| Compound | Symmetry | Case | Functional | Result | lab value |
|---|---|---|---|---|---|
| RaMn2Bi2 | I4/mmm | - | r2SCAN | net moment 0.00 μB/atom | - |
| cubic Ga3Ni3Ge4 | No. 229 | NSP calculation | r2SCAN | energy of formation -0.13 eV/atom | - |
| cubic Al2BeS4 | No. 227 | - | r2SCAN, on the structure from r2SCAN+rVV10 | electronic permittivity in r2SCAN 5.69 | - |
| orthorhombic AlPd8Rh | No. 65 | - | PBE | density 10.86 g/cm³; energy above competing phases 39 meV/atom; cohesive energy 4.12 eV/atom; states at Fermi level 1.36 per eV per atom | - |
| rhombohedral PtFeBa2O6 | No. 166 | - | r2SCAN | net moment 0.00 μB/atom | - |
| CuCo4S4 | P-42m | - | r2SCAN | net moment 0.55 μB/atom | - |
| orthorhombic TaThAcO6 | No. 36 | - | r2SCAN | calculated band gap 3.56 eV | - |
| trigonal PdRh2H5 | No. 156 | - | r2SCAN | Bader charge of H -0.14 e | - |
| hexagonal SiP | No. 194 | - | r2SCAN+rVV10 | density 2.39 g/cm³; cohesive energy 4.35 eV/atom | SiP (Cmc21): density = 2.4 g/cm³ (powder) |
| cubic AuIrY2 | No. 225 | - | PBE | energy of formation -0.83 eV/atom | - |
| monoclinic NiCu2O3 | No. 5 | - | r2SCAN | volume 9.6 Å³/atom | - |
| tetragonal OsWTa2 | No. 131 | - | PBE | energy of formation -0.23 eV/atom | - |
| CsVF3 | P63/mmc | - | PBE | density 4.21 g/cm³; energy above competing phases 84 meV/atom; cohesive energy 4.54 eV/atom | - |
| trigonal Fe4Ni9O15 | No. 143 | - | r2SCAN+U | largest atomic moment 3.93 μB; magnetisation 0.00 T; lead of parallel spins over the best other order -119.2 meV per magnetic atom | - |
| monoclinic Al2ScSbTe6 | No. 6 | - | r2SCAN+D3 | net moment 0.00 μB/atom | - |
| trigonal Sc3Li2NaF12 | No. 143 | - | r2SCAN | calculated least direct gap 6.95 eV | - |